1. OH-terminated α-cristobalite SiO2(101) with 4.9 single Si-OH groups per nm², band of the bend of OH bonded to Si (mixed with the Si-O stretch of OH bonded to Si; motion of the slab's own bonds; 2 modes per cell) at the reacting site after the step O-Mo(NMe2)3* → O-MoH(NMe2)2* + MeN=CH2 (earlier: Mo(NMe2)4 binds at O-H and loses NMe2 as HNMe2), 1.6 nm² cell: rev-vdW-DF2 (remark: such values missed their lab check in r2SCAN+rVV10; the product may have lower forms) mean harmonic wavenumber weighted by IR intensity 984 cm⁻¹
2. polar Pca2₁ Hf0.5Zr0.5O2 with cation-site Ta and anion-site N fractions of 12.5% and 6.25% respectively, stress-free, one quasi-random Hf14Zr14Ta4O60N4 cell: r²SCAN+rVV10 mean Ta charge state from Bader partitioning, positive for electron loss 2.93 e, mean Hf charge state from Bader partitioning, positive for electron loss 2.72 e, mean Zr charge state from Bader partitioning, positive for electron loss 2.68 e, mean O charge state from Bader partitioning, positive for electron loss -1.35 e, mean N charge state from Bader partitioning, positive for electron loss -1.63 e
3. the gas-phase dissociative ionization e⁻ + Sb(SMe)3 → Sb(SMe)2⁺ + SMe + 2 e⁻: r²SCAN-D4//ωB97X-D3(BJ) (remark: not checked against measurements) 0 K thermochemical limit for the reaction 9.09 eV
4. indium zinc oxide (amorphous, 5 In per 1 Zn), Zn atom (bonded to 5 O; to 4 O without the defect; 2.69 Å from the defect) at an O vacancy with one H 2.8 Å away (charge -1; as H on metal; the missing O was bonded to 2 In and 1 Zn; the metals nearest to the vacant site are In at 1.8 Å, Zn at 1.9 Å, In at 2.5 Å, Zn at 2.7 Å and In at 3.6 Å): r2SCAN meta-GGA (remark: such values missed their lab check; a learned potential made the glass; it may ionize in a larger cell; metals trap two of the electrons, and in HSE06 such forms are almost never as stable as charge +1) ⁶⁷Zn quadrupolar coupling constant C_Q -15.0 MHz, quadrupolar asymmetry parameter ηQ 0.62
5. zincblende GaAs, Au substitutional on Ga (Au(Ga)), charge 0, spin 1, about C3v symmetry, nucleus: As with 3 Ga at 2.42 to 2.43 Å and 1 Au at 2.47 Å, 2.47 Å from the atom with the most spin: HSE06 hybrid DFT (remark: the ground state is unsure; sensitive to the k-mesh; rough, as it's sensitive to the k-mesh; the isotropic part lacks core polarization; in a test radical the isotropic part was over 25% off the all-electron value) isotropic part of the ⁷⁵As hyperfine interaction -23.8 MHz, ⁷⁵As anisotropic HFCC (A∥ − A_iso)/2 -5.22 MHz
6. α-Al2O3 (space group R-3c), N on O's site next to interstitial Cu, charge +1, spin 1/2, about C1 symmetry, nucleus: N with 4 Al at 1.88 to 2.00 Å and 1 Cu at 1.90 Å, part of the defect, 1.9 Å from the atom with the most spin: r²SCAN on HSE06 geometries (remark: in a test radical the isotropic part was over 25% off the all-electron value) a_iso(¹⁴N) 16.8 MHz, axial part b of the ¹⁴N hyperfine interaction (A∥ = a_iso + 2b) 10.7 MHz
7. [Cu(H2O)6]²⁺ + C4H5NO4²⁻ = [Cu(C4H5NO4)(H2O)2] + 4 H2O (aqueous), ligand, in any protonation state: L-aspartate: r²SCAN-D4/SMD//B3LYP-D4 with no outer waters (remark: the same calculation in ωB97M-V/SMD missed its lab check; the method's mean absolute error on like measurements is 10.1 log units) lg K for complex formation at 25 °C 23.5
8. amorphous indium gallium zinc oxide with an atomic ratio of In:Ga:Zn = 2:1:2, H atom (of a hydroxyl; nearest O at 0.978 and 1.99 Å; its O has Zn at 1.96 Å (which has 4 O), Zn at 1.96 Å (4 O), Zn at 2.19 Å (5 O)) at interstitial H (charge +1; as a hydroxyl; nearest metals Zn at 2.4 Å, Zn at 2.5 Å, Zn at 2.5 Å, In at 2.6 Å and In at 3.0 Å): r2SCAN meta-GGA (remark: such values missed their lab check, which had only other elements; a learned potential made the glass; includes a lasting rearrangement of the glass) ²H quadrupolar coupling constant (C_Q) 0.256 MHz, quadrupolar asymmetry parameter ηQ 0.07
9. indium gallium oxide (amorphous, 1 In per 1 Ga), O atom (neighbours In at 2.04 Å (which has 5 O), In at 2.06 Å (6 O), In at 2.10 Å (5 O); 2.69 Å from the defect) at an O vacancy (charge 0; the missing O was bonded to 3 In and 1 Ga; nearest metals In at 1.7 Å, Ga at 1.8 Å, In at 2.2 Å, In at 2.6 Å and Ga at 3.0 Å), 1 eV broadening, energy scale calibrated to ZnO's measured peak: r²SCAN with half a core hole (remark: not checked against measurements; a learned potential made the glass) σ_peak (O K-edge absorption, 1st of 3 peaks) 0.90 Mb, O K-edge absorption cross section at the 2nd of 3 peaks 0.83 Mb, O K-edge XANES peak cross-section (peak 3 of 3) 0.67 Mb
10. (10-10) surface of GaN, capped with one NH2 per top-layer Ga and one H per top-layer N, in which 2.0 NH2 per nm² have been replaced by Cl, 0.99 nm² cell: r²SCAN+rVV10 vacuum-referenced VBM of the slab's upper half -6.07 eV, lowest unoccupied state in the upper half of the slab, referenced to the vacuum level -3.29 eV
11. third intermediate, OH⁻(aq) cleavage of Si-O in SiF3-OSiH3 (cluster model of SiO2), 4 further explicit waters, etchant at 1 mol/L, associative path; at this point: adduct: ωB97M-V/SMD//B3LYP-D4 Wiberg bond order (WBO) of the silicon–oxygen bond to the leaving group 0.47, intrinsic atomic orbital partial charge on the central silicon atom 1.91 e, IAO atomic charge on the departing O atom -0.97 e
12. gallium zinc oxide (amorphous, 2 Ga per 1 Zn), O atom (bonded to 3 Ga; 2.86 Å from the defect) at an O vacancy with one H 2.6 Å away (charge -1; as H on metal; the missing O was bonded to 3 Ga; the metals nearest to the vacant site are Ga at 1.4 Å, Ga at 1.6 Å, Ga at 2.2 Å, Ga at 3.4 Å and Zn at 3.4 Å): r2SCAN meta-GGA (remark: not checked against measurements; a learned potential made the glass; metals trap two of the electrons; without the cell's charged background, about 0.2 eV higher per unit of positive charge; with the core hole its sign may differ) initial-state oxygen 1s core-electron binding energy minus its mean value in the film without defects -0.21 eV, ΔEB(O 1s, initial state) with respect to the same site in the defect-free cell -0.11 eV
13. pyridine adsorbed on β-Si3N4(0001) with 6.0 Si-H and 6.0 NH per nm², coverage 0.67 per nm², intact: r²SCAN+rVV10 shortest adsorbate-surface C(ads)···H(surf) contact (non-bonded) 2.45 Å
14. CH3CH(CH3)OH adsorbed on Mo(110) precovered with 1.1 PhMe per nm², 1.75 nm² cell: rev-vdW-DF2 d(O_ads–Mo_surf), shortest 2.29 Å, adsorbate C–C bond length 1.51 Å, adsorbate C–O bond length 1.47 Å
15. amorphous indium gallium zinc oxide with an atomic ratio of In:Ga:Zn = 1:1:4, O atom (bonded to 1 In and 3 Zn at 1.90 to 2.34 Å), defect-free, quenched sample 5: r²SCAN with semicore states (remark: such values missed their lab check; a learned potential made the glass; the sign means little, as η is near 1) C_Q(¹⁷O) 3.79 MHz
16. OH* → H* + O* on Rh(100): r²SCAN+rVV10//rev-vdW-DF2 (remark: not checked against measurements) energy of reaction with all species adsorbed separately -0.03 eV
17. the product complex of the gas-phase ligand exchange TaHI4 + AlH3 → TaH2I3 + AlH2I, singlet: r²SCAN-D4//ωB97X-D3(BJ) (remark: not checked against measurements) H − H(separated reactants) at 298 K -131.5 kJ mol⁻¹
18. bare Ru(0001), band of the antisymmetric C-H stretch of CH3 bonded to three Ru (2 modes per cell) at the reacting site after the step NMe2* → NMe* + CH3* (earlier: NMe2 is adsorbed alone), 1.0 nm² cell: r²SCAN+rVV10 (remark: not checked against measurements; the product may have lower forms) surface-normal component of the infrared intensity per cell 0.1 km/mol
19. amorphous In2O3, In atom (neighbours O at 2.07, 2.08, 2.12, 2.17 and 2.21 Å; nearest metal In at 3.12 Å; 2.23 Å from the defect) at an O vacancy (charge +2; the missing O was bonded to 3 In; nearest metals In at 2.0 Å, In at 2.1 Å, In at 2.2 Å, In at 3.4 Å and In at 3.6 Å): r2SCAN meta-GGA (remark: such values missed their lab check, which had only other elements; a learned potential made the glass) ¹¹⁵In NMR quadrupolar coupling parameter C_Q -147 MHz, quadrupolar asymmetry parameter ηQ 0.20
20. Zn4SeS3 (space group P-43m), O on S's site, an ordered alloy, with the pure elements as reservoirs: rev-vdW-DF2 with HSE06 band edges (remark: not checked against measurements) formation energy with the Fermi level at midgap -0.79 eV, preferred defect charge q with the electron chemical potential at mid-gap 0.00 e
21. bare (110)-oriented copper surface, ordered monolayer of the phosphonic acid C6H7O3P (R-PO(OH)2 → RPO3H* + ½ H2, R = phenyl): BEEF-vdW on rev-vdW-DF2 geometries (remark: not checked against measurements; a thicker slab binds a little more weakly; a small difference, which magnifies errors) reaction energy per additional molecule as coverage goes from 3.19 to 3.72 nm⁻² (negative if favourable) -2.2 eV
22. the reaction Ta(NH)I4* → Ta(HI)NI3* on N-terminated ε-TaN(10-11): optB88-vdW//rev-vdW-DF2 (remark: this method puts whole depositions too far uphill) energy of reaction with all species adsorbed separately 1.29 eV
23. hydroxylated m-HfO2(001) at a bridging OH coverage of 7.6 nm⁻², surface O atom (bonded to H and 2 Hf, and to Zn of the adsorbate; 0.2 Å above the adsorbate-free surface's top heavy atom) beside the adsorbed product of the step O-H* + ZnEt2 → O-ZnEt* + C2H6, coverage 0.95 per nm²: r²SCAN+rVV10 (remark: the product may have lower forms) bond length d(O-H) 0.96 Å, minimum bond distance r_min(O–Hf) 2.18 Å, maximum bond distance r_max(O–Hf) 2.35 Å, O–Zn bond length to the adsorbate 2.08 Å
24. 4H-SiC, P substitutional on Si paired with a Sc substitutional on Si (P(Si)–Sc(Si)), in its lowest form at each charge: DD-r²SCAN (remark: not checked against measurements) transition level ε(+1/0) measured from the VBM 0.34 eV, pressure coefficient of the energy separation from the VBM up to the (+1/0) level 3 meV/GPa, pressure coefficient of EC − ε(+1/0) 0 meV/GPa
25. AlI3(a) → AlI2(a) + I(a) on Al-terminated Al3Ti(110) predosed to a coverage of 15.0 F atoms/nm², 1.4 nm² cell: optB88-vdW//rev-vdW-DF2 (remark: the same calculation in rev-vdW-DF2 missed its lab check on clean surfaces' barriers; the surface itself rearranges; it may split as it lands; the layer has a lower arrangement that the search missed; the layer rearranges into a higher form than its reference, and a lower one may exist; may include a further rebuilding of the surface; only an estimate, as no saddle converged) activation energy from the adsorbed reactant 1.29 eV
26. zincblende InP (space group F-43m, cubic), C substitutional on P paired with a P antisite on the In site (C(P)–P(In)), charge -1, C3v symmetry, local vibrational mode: the 3rd highest of 6, 2-fold degenerate, in a phonon gap: r2SCAN meta-GGA (remark: its lab check passed, but had no case like this) harmonic isotopic shift Δν relative to ¹²C on ¹³C labeling of the defect's C atom -0.9 cm⁻¹
27. RuAl (space group Pm-3m), H at a vacancy of Ru near Ru on Al's site: r2SCAN meta-GGA (remark: not checked against measurements; it's magnetic in only some functionals) ΔEf relative to the most stable H site (Ru-rich limit set by E_f = 0 for a native defect) 1.39 eV, ΔEf relative to the most stable H site (Al-rich limit set by E_f = 0 for a native defect) 2.34 eV, formation energy above that of the most favorable H site, for chemical potentials at the middle of their allowed range 1.87 eV
28. reaction Al(CH3)* + H* → Al* + CH4* on Al/Cu-terminated η2-CuAl(001) (axes b < c < a): r²SCAN+rVV10//rev-vdW-DF2 (remark: the same calculation in rev-vdW-DF2 missed its lab check; a lower minimum lies just before the saddle) E_act vs. separately adsorbed reactants 1.28 eV
29. the reaction SiHCl3* → SiHCl2* + Cl* on Si-terminated MnP-type RhSi(011) (axes b < a < c) precovered with 12.6 Si per nm², 1.58 nm² cell: r²SCAN+rVV10//rev-vdW-DF2 (remark: the same calculation in rev-vdW-DF2 missed its lab check on clean surfaces' barriers; the surface itself rearranges; the search may have missed a lower arrangement of the layer; the saddle is mainly another motion than the bond's breaking) reverse reaction barrier with respect to separately adsorbed products 1.34 eV
30. reaction of GeCl2(OH)–OGeH3 (model compound for GeO2) with HF and the H3O⁺ ion that cleaves the Ge–O linkage in water, 3 further explicit waters, etchant at 1 mol/L, its parts already together, associative path: ωB97M-V/SMD//B3LYP-D4 (remark: this method missed its lab check) ΔG of the reactant complex vs. separated reactants (25 °C) 23.6 kJ mol⁻¹
31. gaseous RuHCl, name: chlorohydridoruthenium: G0W0@ωB97X-D3(BJ)//ωB97X-D3(BJ) (remark: not checked against measurements; a ground state's spin is unsure) ionisation energy of occupied level 1, counted from the highest, degenerate levels grouped 9.7 eV, ionisation energy of occupied level 2, counted from the highest, degenerate levels grouped 9.9 eV, ionisation energy of occupied level 3, counted from the highest, degenerate levels grouped 10.8 eV, ionisation energy of occupied level 4, counted from the highest, degenerate levels grouped 10.9 eV, ionisation energy of occupied level 5, counted from the highest, degenerate levels grouped 11.5 eV, ionisation energy of occupied level 6, counted from the highest, degenerate levels grouped 11.7 eV
32. indium gallium oxide (amorphous, 3 In per 1 Ga), O atom (bonded to 4 In; 3.91 Å from the defect) at interstitial H (charge +1; as a hydroxyl; nearest metals Ga at 2.2 Å, In at 2.6 Å, In at 3.0 Å, Ga at 3.1 Å and In at 3.2 Å): r2SCAN meta-GGA (remark: not checked against measurements; a learned potential made the glass; without the cell's charged background, about 0.2 eV higher per unit of positive charge; with the core hole its sign may differ) initial-state oxygen 1s core-electron binding energy minus its mean value in the film without defects 0.12 eV, ΔEB(O 1s, initial state) with respect to the same site in the defect-free cell 0.05 eV